Computed values

| Compound | Case | Functional | Remark | Result |
|---|---|---|---|---|
| amorphous In-Ga-Zn oxide (In:Ga:Zn = 1:1:2) | O atom (bonded to 1 In, 1 Ga and 1 Zn; 3.15 Å from the defect) at an O vacancy (charge +2; the missing O was bonded to 2 In and 2 Zn; nearest metals Zn at 1.7 Å, In at 2.6 Å, Ga at 3.0 Å, Zn at 3.1 Å and Zn at 3.2 Å) | HSE06 on r2SCAN geometries | such values missed their lab check; a learned potential made the glass; includes a lasting rearrangement of the glass | ¹⁷O NMR quadrupolar coupling parameter C_Q 7.21 MHz |
| Ga2O3 (amorphous) | O atom (bonded to 3 Ga; 3.19 Å from the defect) at an O vacancy holding one H (charge -1; as H on metal; the missing O was bonded to 3 Ga; nearest metals Ga at 1.6 Å, Ga at 1.9 Å, Ga at 2.4 Å, Ga at 3.2 Å and Ga at 3.5 Å) | r²SCAN | such values missed their lab check; a learned potential made the glass; metals trap two of the electrons, and in HSE06 such forms are almost never as stable as charge +1 | ¹⁷O NMR quadrupolar coupling parameter C_Q 5.32 MHz; quadrupolar asymmetry 0.47 |
| amorphous InGaZnO4 | O atom (bonded to 1 In, 1 Ga and 3 Zn at 1.95 to 2.64 Å), defect-free, quenched sample 6 | HSE06 on r2SCAN geometries | such values missed their lab check; a learned potential made the glass | ¹⁷O NMR quadrupolar coupling parameter C_Q -2.80 MHz |
| amorphous phase of In-Ga-Zn-O with 1:2:1 cation stoichiometry | O atom (bonded to 1 In and 2 Ga; 3.51 Å from the defect) at an O vacancy holding one H (charge -1; as H on metal; the missing O was bonded to 3 In and 1 Ga; nearest metals Ga at 2.3 Å, In at 2.3 Å, In at 2.4 Å, In at 2.5 Å and Zn at 3.1 Å) | HSE06 on r2SCAN geometries | such values missed their lab check; a learned potential made the glass; it may ionize in a larger cell; metals trap two of the electrons, and in HSE06 such forms are almost never as stable as charge +1; includes a lasting rearrangement of the glass | ¹⁷O NMR quadrupolar coupling parameter C_Q 4.53 MHz |
| amorphous Ga-Zn oxide (Ga:Zn = 5:1) | O atom (bonded to 2 Ga and 1 Zn; 3.64 Å from the defect) at interstitial H (charge -1; as a hydroxyl; nearest metals Ga at 2.3 Å, Zn at 2.8 Å, Ga at 3.0 Å, Ga at 3.1 Å and Ga at 3.1 Å) | HSE06 on r2SCAN geometries | such values missed their lab check; a learned potential made the glass; metals trap two of the electrons, and in HSE06 such forms are almost never as stable as charge +1 | ¹⁷O NMR quadrupolar coupling parameter C_Q 5.25 MHz |
| amorphous Ga-Zn oxide (Ga:Zn = 2:1) | O atom (bonded to 1 Ga and 2 Zn; 3.73 Å from the defect) at interstitial H (charge +1; as a hydroxyl; nearest metals Zn at 2.3 Å, Ga at 2.4 Å, Zn at 2.6 Å, Zn at 2.8 Å and Ga at 3.1 Å) | LAK on r2SCAN geometries | such values missed their lab check; a learned potential made the glass | ¹⁷O NMR quadrupolar coupling parameter C_Q 4.69 MHz |
| amorphous In-Ga-Zn oxide (In:Ga:Zn = 4:2:3) | O atom (bonded to 2 In, 1 Ga and 1 Zn; 3.30 Å from the defect) at an O vacancy holding two H (charge +2; as one H on metal and a hydroxyl; the missing O was bonded to 4 In; nearest metals In at 2.1 Å, In at 2.3 Å, In at 2.6 Å, In at 2.6 Å and In at 3.3 Å) | HSE06 on r2SCAN geometries | such values missed their lab check; a learned potential made the glass | ¹⁷O NMR quadrupolar coupling parameter C_Q -3.45 MHz |
| amorphous phase of In-Ga-Zn-O with 3:2:1 cation stoichiometry | O atom (bonded to 2 In and 1 Ga; 1.76 Å from the defect) at interstitial H (charge -1; as a hydroxyl; nearest metals In at 2.6 Å, In at 2.7 Å, In at 2.9 Å, In at 2.9 Å and Ga at 3.2 Å) | r²SCAN | such values missed their lab check; a learned potential made the glass; it may ionize in a larger cell; metals trap two of the electrons, and in HSE06 such forms are almost never as stable as charge +1 | ¹⁷O NMR quadrupolar coupling parameter C_Q 4.90 MHz; quadrupolar asymmetry 0.05 |
| a-InZnO (In:Zn = 1:5) | O atom (bonded to 1 In and 3 Zn; 3.91 Å from the defect) at an O vacancy (charge +2; the missing O was bonded to 4 Zn; nearest metals Zn at 2.0 Å, Zn at 2.4 Å, Zn at 2.4 Å, Zn at 2.5 Å and Zn at 3.2 Å) | HSE06 on r2SCAN geometries | such values missed their lab check; a learned potential made the glass; includes a lasting rearrangement of the glass | ¹⁷O NMR quadrupolar coupling parameter C_Q 2.33 MHz |
| amorphous In2O3 | O atom (bonded to 4 In; 3.13 Å from the defect) (the lower in coupling of 2 such) at an O vacancy holding two H (charge 0; as two H on metals; the missing O was bonded to 4 In; nearest metals In at 1.8 Å, In at 2.4 Å, In at 2.5 Å, In at 3.1 Å and In at 3.7 Å) | r²SCAN | such values missed their lab check; a learned potential made the glass | ¹⁷O NMR quadrupolar coupling parameter C_Q -2.24 MHz; quadrupolar asymmetry 0.51 |
| amorphous phase of In-Ga-Zn-O with 2:1:1 cation stoichiometry | O atom (bonded to 1 In, 1 Ga and 1 Zn; 3.04 Å from the defect) at an O vacancy holding one H (charge +1; as H on metal; the missing O was bonded to 1 Ga and 2 Zn; nearest metals Ga at 1.9 Å, Zn at 2.0 Å, Zn at 2.8 Å, Zn at 3.0 Å and Zn at 3.3 Å) | r²SCAN | such values missed their lab check; a learned potential made the glass; the sign means little, as η is near 1 | ¹⁷O NMR quadrupolar coupling parameter C_Q 3.73 MHz; quadrupolar asymmetry 0.90 |
| a-InGaO (In:Ga = 3:1) | O atom (bonded to 3 In and 1 Ga at 1.91 to 2.29 Å), non-defective cell, melt-quench realization 2 | HSE06 on r2SCAN geometries | such values missed their lab check; a learned potential made the glass | ¹⁷O NMR quadrupolar coupling parameter C_Q -2.52 MHz |